DFT results

At the r2SCAN+rVV10 level, RbSiHSe$_{3}$ [C2/m] shows an electron density-of-states effective mass of 0.64 m₀, a CB effective density of states at room temperature of 1.3e+19 cm^-3, a spacing of the two lowest CBs of 0.29 eV, a hole effective mass m$_{h}$* of 1.0 m₀, a hole density-of-states effective mass of 1.4 m₀ and an effective density of states at the valence band edge at room temperature of 4.3e+19 cm^-3.